First-principles data

Compound, Symmetry, System, Theory, Remark, Result
Si vacancy near the SiO2/Si(110) interface, -, "6.7 Å into the Si from interface 1, Si coordination 4", HSE06, one site in one model; a nearby site is lower; a lower state of another sort isn't counted; this method missed its lab check, "effective correlation energy U (negative for negative-U behavior), charge state +1 0.44 eV; effective correlation energy U (negative for negative-U behavior), charge state -1 0.25 eV"
an isolated pair of neutral Be and Si atoms, -, "lowest electronic state found, relative to the separate atoms", scalar-relativistic MP2, not checked against measurements, interatomic potential at 0.05 Å 11511.8 eV; interatomic potential at 0.07 Å 7363.6 eV; interatomic potential at 0.1 Å 4394.7 eV; interatomic potential at 0.125 Å 3090.8 eV; interatomic potential at 0.15 Å 2279.8 eV; interatomic potential at 0.2 Å 1380.5 eV
Co(0001) with a single adatom, -, "reaction Co* + 2 CO(g) → Co(CO)2(g) at the added Co atom (originally bonded to 3 Co), surface unit cell of 1.31 nm²", r2SCAN+rVV10, not checked against measurements, "overall reaction energy, normalised to the number of atoms removed 0.22 eV"
V_O–S complex near the a-SiO2/a-InGaZnO4 interface, -, 0.8 angstroms inside the InGaZnO4 (amorphous) from interface 1, TASK, one site in one model; a metastable level in HSE06; the glass itself may hold the carrier; the same calculation in HSE06 missed its lab check, Fermi level above the amorphous InGaZnO4 VBM at which charge states +3 and +2 have equal formation energy 0.74 eV; Fermi level above the amorphous InGaZnO4 VBM at which charge states +1 and 0 have equal formation energy 0.28 eV
Σ9 (221)[1-10] symmetric tilt grain boundary in CsCl-type NiAl doped with interstitial oxygen, -, with 1.35 solute atoms per square nanometre, r2SCAN + Landauer transport, this method missed its lab check on pure metals' clean boundaries; a lower structure may exist; may not be converged, "increase in resistance-area product over the clean boundary 0.050 fΩ m²; specific resistance (resistance × area) 1.16 fΩ m²; mean electron reflectance 55.2 %; area-normalised Landauer conductance, G/A 0.4751 ×10¹⁵ S/m²"
bixbyite yttria, -, point defect Ti_i, G0W0 from r2SCAN + r2SCAN relaxation energies, a lower state may be missing; less sure for a partly filled d or f shell; an unsure finite-size correction; the host's gap may be too narrow; not converged with the cell's size; not checked against measurements, transition level ε(4+/3+) measured from the VBM 2.75 eV
polar Pca2₁ HfO2 with cation-site fractions of 9.38% Sc and 9.38% P, -, "fully relaxed, one Hf26Sc3P3O64 special quasirandom structure (SQS), single-domain, x_1 along the long axis and x_3 along P, with P referenced to fluorite", r²SCAN, not checked against measurements; functionals disagree widely, piezoelectric stress constant e33 -0.61 C/m²
OSG (SiCOH) with one methyl group per three Si atoms (modeled as Si30C10O55H30), -, "one NH3 molecule, guest at the saddle point, in the migration bottleneck of one glass model, centred 1.92 Å from the nearest atom before gas insertion, tightest contact N to H 2.20 Å", r2SCAN+rVV10, the glass is a bond-switching model, atoms-in-molecules (AIM) net molecular charge 0.02 e; maximum bond length in the molecule 1.019 angstrom; maximum host-atom displacement 0.60 angstrom; energy cost of deforming the glass 0.07 eV
wurtzite GaN, P63mc, "Na on Ga's site, charge -2, no free-carrier scattering, 1e20 defects/cm³, averaged over directions", r2SCAN + T-matrix and Boltzmann transport, this method missed its lab check on dopants that give free carriers; the defect's scattering is probably a little low, κ_lat(200 K) 190 W/m·K; κ_lat(400 K) 104 W/m·K; κ_lat(600 K) 73.4 W/m·K
Ga-Zn-O in the amorphous phase (Ga:Zn at. ratio 1:1), -, "O atom (bonded to 2 Ga and 1 Zn; 2.98 Å from the defect) at an O vacancy holding one H (charge +1; as H on metal; the missing O was bonded to 3 Ga; nearest metals Ga at 1.7 Å, Ga at 2.0 Å, Ga at 2.7 Å, Zn at 3.2 Å and Zn at 3.2 Å)", r²SCAN, "not checked against measurements; a learned potential made the glass; without the cell's charged background, about 0.2 eV higher per unit of positive charge; with the core hole its sign may differ", initial-state chemical shift of the O 1s binding energy from its mean in the defect-free film 0.16 eV; initial-state O 1s core-level binding energy shift relative to the same atom in the defect-free structure -0.26 eV
bare Ru(0001) surface, -, "C atom (in C5H7CuO2; bonded to 3 H and C; C-C 1.50 Å) of the adsorbed product of the step Cu(acac)2 → Cu(acac)* + acac*, surface concentration Γ = 0.99 nm⁻²", PBEsol ΔSCF on r2SCAN+rVV10 geometries, not checked against measurements; the product may have lower forms, shift in C 1s core ionisation energy (binding energy plus adsorbate-free surface work function) relative to carbon attached to 4 H in CH4 gas -0.79 eV
gaseous Pd(PF3)3, -, name: tris(trifluorophosphine)palladium, ωB97X-D3(BJ), -, central atom–ligand distance d(Pd–P) 2.247 angstrom; smallest P–Pd–P bond angle 119 deg; ∠(P–Pd–P)_max 121 deg
SiO2 with an amorphous structure, -, "reaction Si-O + H2O → Si-OH + H-O of one molecule with one Si-O bond, scission of a representative 1.63 Å bond, with 4 O around the attacked silicon and 2 Si subtending 126° at the leaving oxygen", r2SCAN+rVV10, this method missed its lab check on reaction energies; a learned potential made the glass, "ΔrE relative to the infinitely separated molecule and glass, negative if exoergic 0.54 eV"
monoclinic hafnia, -, "point defect Li_Hf, M_tot = 1 μ_B at q = 0, M_tot = 0 μ_B at q = -1", HISS + one-dimensional multiphonon theory with HSE06 coupling, "the host also self-traps holes; from an extrapolated curve; near or past the s-wave limit, so it only shows fast capture; such values missed their lab check badly, and real capture can be far faster", "direct multiphonon hole capture cross-section at 300 K, charge state -1 8.3e-13 cm²"
gas-phase reaction Al(CH3CH(CH3)O)(CH3)2 + Si(O)(OSiH3)3 → Al(CH3CH(CH2)O)(CH3)2 + Si(OH)(OSiH3)3, -, "second reactant: a molecular model of a non-bridging oxygen, which is an Si-O radical; surface modeled: silica", transition-state theory with Eckart tunneling on ωB97M-V//ωB97X-D3(BJ), "not checked against measurements; in ωB97M-V at 300 °C it's limited by collisions, so only an upper bound; the pair has a much lower bound form, so the molecule may stay on the site instead; overstated, as the saddle lies below the reactants; the pair may be trapped as a complex", log10 of the per-collision reaction probability at 100 °C in the high-pressure limit 0.0; log10 of the per-collision reaction probability at 200 °C in the high-pressure limit 0.0; log10 of the per-collision reaction probability at 300 °C in the high-pressure limit 0.0; log10 of the per-collision reaction probability at 400 °C in the high-pressure limit -0.6
wurtzite AlN, P63mc, "Si on Al's site, charge 0, spin 1/2, about Cs symmetry, nucleus: Si with 4 N at 1.80 to 1.89 Å, part of the defect and with the most spin", DD-PBE0 on HSE06 geometries, this charge is never the stable one; the isotropic part lacks core polarization, ²⁹Si a_iso -109 MHz; ²⁹Si anisotropic hyperfine parameter b (with A∥ = a + 2b) -20.9 MHz
zinc-blende GeSi, F-43m, Ru on Si's site, G0W0 from r2SCAN + r2SCAN relaxation energies, less sure for a partly filled d or f shell; a charge may not be stable; not converged with the cell's size; not checked against measurements, transition level ε(0/1-) measured from the VBM 1.11 eV
second intermediate in the aqueous cleavage of the Ge-O bond of GeCl(OH)2-OGeH3 (a cluster model of GeO2) by acid hydrolysis with H3O⁺, -, "3 further explicit waters, etchant at 1 mol/L, associative path; at this point: adduct", ωB97M-V/SMD//B3LYP-D4, -, Wiberg bond order between the central Ge and the leaving O 0.44; charge of the central Ge in Knizia's intrinsic atomic orbital scheme 1.61 e; IAO charge on the leaving O -0.77 e
scandium trialuminide, No. 221, "vacancy-mediated migration of Au, Al-site substitutional–vacancy pair, vacancy also on the Al site", RPBE on r2SCAN geometries, not checked against measurements; activation energies built on it missed their lab check, "activation energy for migration in three dimensions 0.94 eV; peak energy of the highest impurity–vacancy exchange step, measured from the most strongly bound impurity–vacancy pair 0.94 eV"
CH3C* on Al-terminated θ-CuAl2(001), -, 1.46 nm² surface supercell, rev-vdW-DF2, the surface itself rearranges, "work function of the adsorbate-covered surface at 8.9 per nm² 3.81 eV; Δq_Bader per adsorbate (mean, negative for electron gain) at 8.9 nm⁻² -1.97 e; work function of the adsorbate-covered surface at 9.6 per nm² 3.92 eV; Δq_Bader per adsorbate (mean, negative for electron gain) at 9.6 nm⁻² -1.97 e; work function of the adsorbate-covered surface at 10.9 per nm² 3.86 eV; Δq_Bader per adsorbate (mean, negative for electron gain) at 10.9 nm⁻² -1.97 e"
Ni adatom on free-standing 1H-WSe2 monolayer with a W monovacancy, -, -, r2SCAN+rVV10, not checked against measurements; the saddle is unconfirmed; assumes that the spin changes freely; leaving the opening costs more, "energy barrier for penetration through the sheet from above, measured from the landing site 0.35 eV; Eb(bottom→top) through the sheet, referenced to the landing site 0.35 eV"
zinc-blende-type Al0.75Sc0.25N alloyed with In at a cation fraction of 4.17%, -, "stress-free, Al34Sc12In2N48 SQS supercell, one configuration", LDA, not checked against measurements, a lattice parameter 4.481 angstrom
"Mo(110), with half a layer of O in threefold hollows (2×1)", -, "surface Mo atom (bonded to 2 O and 10 Mo, and to O of the adsorbate; 1.1 Å below the adsorbate-free surface's top heavy atom) beside intact adsorbed MeOH, coverage 0.89 per nm²", PBEsol ΔSCF on r2SCAN+rVV10 geometries, -, "Mo 3d5/2 binding energy (referenced to the Fermi level, calibrated to one measured line) 228.32 eV; binding energy offset of the molybdenum 3d5/2 photoemission peak from the substrate's own peak 0.42 eV"
InGaZnO4, P2/m, "vanadium (V, which isn't a vacancy) on Ga's site, with its cations ordered, net spin 0 μB at charge +2 and 1 μB at charge +1", HISS, such values missed their lab check, "Franck–Condon shift dFC in charge state +2, from the geometry of charge state +1 1.24 eV; HR factor, q = +2, starting at the q = +1 geometry 29; effective phonon frequency ħΩ for charge state +2 in the +2/+1 configuration coordinate diagram 38 meV; Franck–Condon shift dFC in charge state +1, from the geometry of charge state +2 1.37 eV; HR factor, q = +1, starting at the q = +2 geometry 34; effective phonon frequency ħΩ for charge state +1 in the +2/+1 configuration coordinate diagram 36 meV"
Cl replacing N in the TiN(001) / a-HfO2 / TiN(001) stack with 5.2 O atoms per nm² in excess, -, "outermost electrode layer at interface 1, site coordinated by 1 Hf + 5 Ti, 8.6×10¹³ cm⁻²", r²SCAN, one site in one model; includes another atom's leaving its site, "d(Cl–Ti), shortest bond of the Cl atom 2.4 angstrom; Bader charge of the Cl atom -0.75 e"
molybdenum phosphide, No. 187, "freestanding 1.78-nm-thick (11-20)-oriented thin film, 11 ML thick", r²SCAN, "this method missed its lab check on elements' work functions; magnetic here, unlike the bulk, perhaps spuriously", work function Φ 4.48 eV
zinc-blende GaAs, F-43m, "Pb on Ga's site, charge +1, no free-carrier scattering, 1e20 defects/cm³", r2SCAN + T-matrix and Boltzmann transport, this method missed its lab check on dopants that give free carriers, average phonon-defect scattering rate at 0.5 THz due to the mass difference only 0.047 ns⁻¹; average phonon-defect scattering rate at 1 THz due to the mass difference only 1.3 ns⁻¹; average phonon-defect scattering rate at 1.5 THz due to the mass difference only 33 ns⁻¹; average phonon-defect scattering rate at 2 THz due to the mass difference only 62 ns⁻¹; average phonon-defect scattering rate at 3 THz due to the mass difference only 26 ns⁻¹; average phonon-defect scattering rate at 4 THz due to the mass difference only 10 ns⁻¹
wurtzite AlN with Sc on 16.7% of the cation sites, -, "(0001) film at -2% biaxial strain, one quasi-random Al40Sc8N48 cell", r2SCAN+rVV10, -, effective coordination number of Al 4.0; average first-shell bond length of Al 1.882 angstrom; effective coordination number of Sc 4.0; average first-shell bond length of Sc 2.044 angstrom; effective coordination number of N 3.9; average first-shell bond length of N 1.898 angstrom
H_i point defect near the interface of a-HfO2 on a-Al2O3, -, "0.8 Å from interface 2 in a-Al2O3, bonded to 1 O for q = +1 and to 2 Hf for q = -1", HISS, one site in one model; shallow levels aren't counted; its depth differs with its charge, stable charge state at the VBM of amorphous HfO2 1 e; equilibrium charge state at EF = EC in a-HfO2 -1 e
CoI2 adsorbed on the (111) facet of CoSi2 with Si as the terminating layer, -, -, rev-vdW-DF2, this method missed its lab check on binding energies, "harmonic ΔG_ads at 200 °C, 10 Pa -2.63 eV; harmonic ΔG_ads at 300 °C, 10 Pa -2.35 eV; harmonic ΔG_ads at 400 °C, 10 Pa -2.07 eV"
bare Ru(0001) versus β-Si3N4(0001) with 6.0 OH and 6.0 NH per nm², -, "initial uptake of tricarbonyl(trimethylenemethane)ruthenium after the inhibitor (dimethylamino)trimethylsilane (100 Pa; a layer with a one-molecule gap in each cell wherever it stays), precursor at 10 Pa", transition-state theory on rev-vdW-DF2//r2SCAN+rVV10 (no better than guessing on published processes), "this method missed its lab check on sticking probabilities; first steps on ideal surfaces, not a film's selectivity; the slab has a lower form; this approach missed its lab check on selectivity; uptake on Ru(0001) may be too high; uptake on hydroxylated Si3N4 is rough", "lg of the uptake rate on Ru(0001) relative to that on hydroxylated Si3N4, at 150 °C 14.8"
"diamond(100)(2×1) + 4.0 O/nm², adsorbed on the bare symmetric-dimer surface", -, surface unit cell of 1.01 nm², rev-vdW-DF2//r2SCAN+rVV10, "a rebuilt layer, which a real surface needn't reach; its electronic state is in doubt; r2SCAN+rVV10 missed its lab check on level shifts; r2SCAN+rVV10's magnetism here may be an artefact", "vacuum-level shift ΔE_vac from the unmodified surface, with the slab-interior potential as reference 0.94 eV"